LAK on r2SCAN geometries predicts that an O atom (bonded to 2 In and 2 Zn at 1.94 to 2.14 Å) in amorphous In-Zn oxide (In:Zn = 1:2) (defect-free, quenched sample 3) (remark: such values missed their lab check; a learned potential made the glass) has a quadrupole coupling C_Q of ¹⁷O of 2.10 MHz. LAK on r2SCAN geometries gives Zn-doped 4H-SiC (P6₃mc, 1.3×10²¹ cm⁻³, 2.78% of C sites substituted) (neutral dopant in a periodic supercell, hexagonal site with 4 Si neighbors, undoped r2SCAN lattice parameters, 3m site symmetry, without SOC) (remark: not checked against measurements; another form is close in energy, and other methods may prefer it) a computed mean energy of the lowest minority-spin impurity band in the gap (above the valence band edge) of 1.50 eV, a computed bottom of the lowest minority-spin impurity band in the gap (above the valence band edge) of 1.38 eV, a computed top of the lowest minority-spin impurity band in the gap (above the valence band edge) of 1.54 eV, a filling of the lowest minority-spin impurity band in the gap of 100 %, a share on Zn of the lowest minority-spin impurity band in the gap of 29 % and a share on Zn's neighbors of the lowest minority-spin impurity band in the gap of 30 %.